Simulation summary

[HISS] Si monovacancy near the interface between HfSiO4 and Si(001), interface 1: upper (001) face of Si next to HfSiO4, distance into Si: 1.8 Å, site coordination: 4 Si (remark: one site in one model; a nearby site is lower; a lower state of another sort isn't counted; the defect moves or rebonds away from this site; includes a wider rearrangement of the stack; its rebonding leaves an atom further out short of a bond; not converged with the cell's size; the same calculation in HSE06 missed its lab check): effective electron correlation energy, U_eff, of the defect in charge state 0 = 0.17 eV, effective electron correlation energy, U_eff, of the defect in charge state -1 = 0.14 eV
[TASK] Sn on Si's site near the interface of Si4O5N2 on Si(001), 1.2 Å into the amorphous Si4O5N2 from interface 2, at a site bonded to 1 N + 3 O (remark: one site in one model; includes a wider rearrangement of the stack; the same calculation in HSE06 missed its lab check): effective electron correlation energy, U_eff, of the defect in charge state -1 = -2.19 eV